| formula | space group | case | method | remark | result |
|---|---|---|---|---|---|
| bare RuAl(110) | - | ordered monolayer of the carboxylic acid C13H23F3O2 (R-COOH → RCOO* + ½ H2, R = 12,12,12-trifluorododecyl), 3.19 molecules per nm², 2 per cell | r2SCAN+rVV10 on rev-vdW-DF2 geometries | this kind of calculation missed its lab check; r2SCAN+rVV10's magnetism here may be an artefact; such changes were mostly too negative | change in work function on coating -0.45 eV |
| wurtzite ZnO(10-10) fluorinated to 11.9 F/nm² | - | C atom (bonded to 2 O and C) of intact adsorbed acetic acid, adsorbed at a surface density of 0.75 × 10¹⁴ per cm² | r2SCAN+rVV10 | the surface is metastable, as it has a lower form | shortest bond length C-O 1.27 Å; longest bond length C-O 1.28 Å; bond length C-C 1.48 Å; height above the adsorbate-free surface's top heavy atom 0.4 Å |
| AlSb(110) surface without adsorbates | - | reaction PH2C(CH3)3(g) → PHC(CH3)3* + H* (dissociative adsorption; PHC(CH3)3 goes to the Al atom and H to the Sb atom) at two bonded surface atoms (bare Al and bare Sb), lateral cell area of 1.61 nm² | ωB97M-V//r2SCAN+rVV10 | not checked against measurements | adsorption energy before reaction (negative if bound) -1.39 eV; reaction energy (from the separated reactants to the product) -0.47 eV |
| monoclinic hafnium oxide | - | (F_O–Nb_Hf) defect complex, charge 0, spin 1, on the O site with 3 Hf at a mean 2.08 Å, about C1 symmetry, nucleus: Hf with 7 O at 2.04 to 2.26 Å, 3.33 Å from the atom with the most spin | DFT-HSE06 | - | net spin on the atom (in its Voronoi cell) 0.009 electrons; net d spin on the atom (in its PAW sphere) 0.007 electrons |
| gaseous SnH2Cl | - | name: chlorodihydridotin | binary-encounter-Bethe (BEB) theory on G0W0 levels//ωB97X-D3(BJ) | not checked against measurements | electron-impact ionization rate coefficient (Maxwellian electrons, kT = 2 eV) 3.4e-16 m³/s; electron-impact ionization rate coefficient (Maxwellian electrons, kT = 3 eV) 2.6e-15 m³/s; electron-impact ionization rate coefficient (Maxwellian electrons, kT = 5 eV) 1.5e-14 m³/s; electron-impact ionization rate coefficient (Maxwellian electrons, kT = 10 eV) 7.3e-14 m³/s |
| amorphous InZnO_x (In/Zn = 1/2) | - | In atom (bonded to 5 O; to 6 O without the defect; 2.65 Å from the defect) at an O vacancy with two H 4.3 Å away (charge 0; as two H on metals; the missing O was bonded to 4 In; the metals nearest to the vacant site are In at 2.2 Å, In at 2.7 Å, In at 2.7 Å, In at 2.9 Å and Zn at 3.0 Å) | LAK on r2SCAN geometries | such values missed their lab check, which had only other elements; a learned potential made the glass; includes a lasting rearrangement of the glass | quadrupole coupling C_Q of ¹¹⁵In 339 MHz |
| Si(111):H (1 H per top Si) after H → I exchange at 5.2 sites/nm² | - | recoil ejection of SiI from the surface, whole SiI group kicked along the outward surface normal, 3 Si–Si bonds to the surface, group's Si atom 2.45 Å below the topmost atom, 1.15 nm² cell, 0 K | PBEsol on r2SCAN geometries | the same calculation in r2SCAN missed its lab check on differences between elements' cohesive energies | frozen-atom removal energy (to take neutral SiI far away with every atom frozen) 5.90 eV |
| polar orthorhombic (Pca21) ZrO2 with N on 3.12% of the anion sites and F on 3.12% of the anion sites | - | stress-free, Zr32O60N2F2 cell, uniform polarization reversal with the polar and spacer layers swapping roles | DFT (LDA) | the same calculation in r2SCAN+rVV10 missed its lab check; real films switch at far lower fields | intrinsic coercive field from the path's steepest slope (forward) 10.9 MV/cm; intrinsic coercive field from the path's steepest slope (backward) 5.8 MV/cm |
| acetic acid adsorbed on α-cristobalite SiO2(101) with 4.9 NH2 per nm² | - | coverage 0.61 per nm², intact | rev-vdW-DF2//r2SCAN+rVV10 | not checked against measurements; the surface is metastable, as it has a lower form | adsorption energy (negative if bound) -0.73 eV |
| baddeleyite (zirconia) | - | (Al_Zr–Ta_Zr) defect complex, lowest-energy structure taken separately for each charge | DFT-HSE06 | the supercell may bias an open shell's anisotropy; its two charges lie on unlike sites or axes; not checked against measurements | transition level above the valence band top at a hydrostatic volume change of -1.5% (0/-1) 4.885 eV; transition level above the valence band top at a hydrostatic volume change of +1.5% (0/-1) 4.820 eV; transition level above the valence band top at -2% biaxial strain in the (001) plane (0/-1) 4.979 eV; transition level above the valence band top at +2% biaxial strain in the (001) plane (0/-1) 4.786 eV; transition level above the valence band top at -1% strain under uniaxial stress along [100] (0/-1) 4.895 eV; transition level above the valence band top at +1% strain under uniaxial stress along [100] (0/-1) 4.793 eV |
| MoOCl3 adsorbed on Mo(110) precovered with 7.1 CH3 per nm² | - | 1.12 nm² cell | optB88-vdW//rev-vdW-DF2 | the same calculation in rev-vdW-DF2 missed its lab check on clean surfaces; the layer rearranges into a higher form than its reference, and a lower one may exist; an adsorbed state may be short-lived; it may split as it lands | change in adsorption energy from the clean surface (positive if weaker) 2.61 eV |
| amorphous InZnO_x (In/Zn = 5/1) | - | In atom (neighbours O at 2.10, 2.15, 2.21 and 2.25 Å; H at 1.83 Å; nearest metal In at 3.53 Å; 1.83 Å from the defect) at an O vacancy holding two H (charge 0; as two H on metals; the missing O was bonded to 3 In; nearest metals In at 2.0 Å, In at 2.1 Å, In at 2.2 Å, In at 3.3 Å and Zn at 3.3 Å) | HSE06 on r2SCAN geometries | such values missed their lab check, which had only other elements; a learned potential made the glass; the sign means little, as η is near 1 | quadrupole coupling C_Q of ¹¹⁵In 264 MHz; field-gradient asymmetry η 0.90 |
| amorphous GaZnO_x (Ga/Zn = 1/2) | - | O atom (bonded to 1 Ga and 3 Zn at 1.91 to 2.21 Å), undefected host, quenched structure no. 5 | DFT-r2SCAN | such values missed their lab check; a learned potential made the glass | quadrupole coupling C_Q of ¹⁷O 3.40 MHz; field-gradient asymmetry η 0.68 |
| hydroxylated α-Al₂O₃(0001) surface with 15.3 bridging OH groups per nm² | - | gain peak (mostly the O-H stretch of weakly hydrogen-bonded OH bonded to two Al; the higher in wavenumber of 2 such) in the infrared difference spectrum (after less before, reacting groups only, field normal to the surface, 20 cm-1 line width) of the step O-H* + HfBr4 → O-HfBr3* + HBr, A_cell = 1.4 nm² | r2SCAN+rVV10 | not checked against measurements; the product may have lower forms | infrared intensity gained (per cell, as that of one line of the same height) 100 km/mol |
| a-In–Ga–Zn–O with cation ratio In:Ga:Zn = 3:1:1 | - | O atom (bonded to 4 In; 2.63 Å from the defect) at an O vacancy with one H 2.2 Å away (charge -1; as H on metal; the missing O was bonded to 4 In; the metals nearest to the vacant site are In at 1.8 Å, In at 2.0 Å, In at 2.4 Å, In at 2.6 Å and In at 3.7 Å) | DFT-r2SCAN | such values missed their lab check; a learned potential made the glass; it may ionize in a larger cell; metals trap two of the electrons, and in HSE06 such forms are almost never as stable as charge +1 | quadrupole coupling C_Q of ¹⁷O 2.56 MHz; field-gradient asymmetry η 0.59 |
| NbC (niobium carbide) | Fm-3m, no. 225 | Bᵢ center, P_B₂H₆ = P_H₂ = 1 bar, solid solution only, compounds not considered | r2SCAN+rVV10 on rescaled r2SCAN geometries | not checked against measurements; the defect's cell may have distorted, which slightly raises its energy | log10 of the solubility in B atoms per host atom (100 °C) -36.7; log10 of the solubility in B atoms per host atom (400 °C) -17.8; log10 of the solubility in B atoms per host atom (800 °C) -9.0 |
| dimer-reconstructed diamond(100)-(2×1) capped with one H per dimer atom | - | etch step (*C)2(*CH)CH + CF3(g) → (*C)2(*CH)C• + CHF3(g) (CF3• taking H), 1.01 nm² slab model | RPBE//r2SCAN+rVV10 | not checked against measurements | adsorption energy before reaction (negative if bound) 0.09 eV; reaction energy (from the separated reactants to the separated products) -0.10 eV; reaction energy (from the separated reactants to the adsorbed products, before desorption) -0.08 eV; desorption energy of the gaseous product -0.02 eV |
| polar orthorhombic (Pca21) HfO₂ with Sc on 3.12% of the cation sites and P on 3.12% of the cation sites | - | zero stress, single Hf₃₀ScPO₆₄ SQS, single domain, axis 1 ∥ long axis, axis 3 ∥ P (fluorite reference) | DFT (LDA) | not checked against measurements | piezoelectric constant e33 -1.31 C/m²; piezoelectric constant e31 -1.42 C/m²; piezoelectric constant e32 -1.40 C/m²; piezoelectric constant e15 -0.15 C/m²; piezoelectric constant e24 0.69 C/m² |
| Zr₂Al₂O₇ glass | - | reaction Zr-O + NH3 → Zr-NH2 + H-O of one molecule with one Zr-O bond, 2.17 Å reactive Zr–O bond, one picked for a low TS, attacked Zr: 7 O neighbours, leaving-group O: 1 Al and 2 Zr neighbours at 99° and 138° to the bond, product state | r2SCAN+rVV10 | a learned potential made the glass; other bonds change too; the attacked bond doesn't fully break | Bader charge of the attacked Zr 2.65 e; Bader charge of the leaving O -1.38 e; Bader charge of the molecule's N -1.49 e; Bader charge of the transferred H 0.60 e |
| W (tungsten) | Pm-3n, no. 223 | Ag dissolved | RPBE on r2SCAN geometries | the same calculation in r2SCAN missed its lab check | equilibrium activation energy of diffusion as an interstitial, from its most stable site 7.44 eV |
| amorphous In-Ga-Zn oxide (In:Ga:Zn = 4:1:1) | - | In atom (bonded to 6 O; 2.66 Å from the defect) at an O vacancy holding one H (charge -1; as H on metal; the missing O was bonded to 4 In; nearest metals In at 1.6 Å, In at 2.0 Å, In at 2.3 Å, In at 2.7 Å and In at 3.8 Å) | DFT-r2SCAN | such values missed their lab check, which had only other elements; a learned potential made the glass; it may ionize in a larger cell; metals trap two of the electrons, and in HSE06 such forms are almost never as stable as charge +1 | quadrupole coupling C_Q of ¹¹⁵In -172 MHz; field-gradient asymmetry η 0.85 |
| Ru(CH3)Cp(CO)2 adsorbed on Ru(0001) precovered with 7.5 CO per nm² | - | lateral cell area: 1.59 nm² | optB88-vdW//rev-vdW-DF2 | the same calculation in rev-vdW-DF2 missed its lab check on clean surfaces; it may split as it lands | change in adsorption energy from the clean surface (positive if weaker) 0.42 eV |
| HfZrO4 | Pc | F on O's site next to Sr on Hf's site, polar orthorhombic phase, Hf and Zr in alternate (001) planes, charge 0, spin 1/2, on the O site with 2 Hf and 1 Zr at a mean 2.11 Å, about C1 symmetry, nucleus: Hf with 7 O at 2.01 to 2.25 Å, 2.19 Å from the atom with the most spin | r2SCAN on HSE06 geometries | this charge is never the stable one; the defect's images may have set the spin's place | net spin on the atom (in its Voronoi cell) -0.017 electrons |
| SiF₃-CH₂SiH₃ Si-C bond oxidation by the anion HO₂⁻ in aqueous solution, cluster model of SiC or SiCO | - | with 3 extra water molecules treated explicitly, 1 mol L⁻¹ etchant, oxidation via a multistep mechanism | ωB97M-V/C-PCM//B3LYP-D4 | this method missed its lab check; the change with temperature is unreliable; probably too high, as this functional overestimates saddles with a long O-O bond | log10 of the Eyring rate per bond in s⁻¹ (80 °C, 1 mol/L of etchant) -6.4 |
| a-In–Ga–Zn–O with cation ratio In:Ga:Zn = 2:3:1 | - | O atom (bonded to 1 In and 2 Ga; 3.93 Å from the defect) at an O vacancy (charge +2; the missing O was bonded to 3 In; nearest metals In at 2.2 Å, In at 2.4 Å, In at 2.7 Å, Ga at 2.8 Å and Zn at 3.3 Å) | LAK on r2SCAN geometries | such values missed their lab check; a learned potential made the glass; the sign means little, as η is near 1 | quadrupole coupling C_Q of ¹⁷O -5.47 MHz |
| reaction Si(CH3)2(OCH(CH2N(CH3)2)(CH3))* → Si(CH3)(OCH(CH2N(CH3)2)(CH3))* + CH3* on Ni(111) | - | - | optB88-vdW//rev-vdW-DF2 | the same calculation in rev-vdW-DF2 missed its lab check | activation barrier from the adsorbed reactant 0.63 eV |
| F-43m InP host with tin incorporated at 1.56% of the phosphorus lattice positions (3.1×10²⁰ cm⁻³) | - | periodic doping, neutral charge state, lattice vectors held at pristine r2SCAN+rVV10 values, SOC off | DFT-r2SCAN | not checked against measurements; its carriers are neither clearly free nor bound | shift of the conduction band edge on doping (aligned at the host's cores) 0.034 eV; spectral weight kept by the conduction band edge 98 %; share of the conduction band edge on Sn 0.3 %; spin splitting of the conduction band edge (minority minus majority) 0.003 eV |
| clean GaN(10-10) surface | - | surface Ga atom (bonded to 3 N, and to F of the adsorbate; 0.1 Å below the adsorbate-free surface's top heavy atom; Ga-N 1.89 to 1.99 Å, Ga-adsorbate F 1.92 Å) beside intact adsorbed WF6, adsorbed at a surface density of 1.01 × 10¹⁴ per cm² | HSE06 ΔSCF on r2SCAN+rVV10 geometries | its lab check passed, but had no case like this; partly dissociated, with a bond stretched by over 18%; its calibration, in a metal, may not carry over | core-level Ga 2p3/2 binding energy (from the vacuum level of the adsorbate-free surface, calibrated to one measured line) 1122.84 eV |
| wet chemical oxidation of the Ge-Si bond in SiGe (cluster model GeH₂F-SiH₃) by aqueous H₂O₂ | - | with 3 extra water molecules treated explicitly, 1 mol L⁻¹ etchant, oxidation via a multistep mechanism | ωB97M-V/SMD//B3LYP-D4 | this method missed its lab check; the change with temperature is unreliable; ωB97M-V's barriers for Ge and SiGe are far above those from measured etch rates | Gibbs energy barrier at 80 °C (largest rise from the reactants or any minimum reached first) 117.9 kJ/mol; log10 of the Eyring rate per bond in s⁻¹ (80 °C, 1 mol/L of etchant) -4.6 |
| the reaction NH3* → NH2* + H* on Rh(211) precovered with 1.7 (MeCp) per nm² | - | 1.78 nm² cell | harmonic transition-state theory on RPBE//rev-vdW-DF2 | the layer has a lower arrangement that the search missed | log10 of the forward rate constant in s⁻¹ (200 °C) -1.0; log10 of the forward rate constant in s⁻¹ (300 °C) 1.3; log10 of the forward rate constant in s⁻¹ (400 °C) 2.9; log10 of the backward rate constant in s⁻¹ (300 °C, per site at unit coverages) -2.7 |
| Mo3Al | Pm-3n | Cd migration by the vacancy mechanism, on Mo's site, paired with a vacancy of Mo | RPBE on r2SCAN geometries | not checked against measurements | solute-vacancy binding energy (positive if they attract) 1.53 eV |
| rutile GeO2 | P42/mnm | Cd on Ge's site, net spin 1 μB at charge -1 and 0 μB at charge -2 | HISS | this method missed its lab check | transition level above valence band (-1/-2) 1.74 eV; transition level below conduction band (-1/-2) 3.30 eV |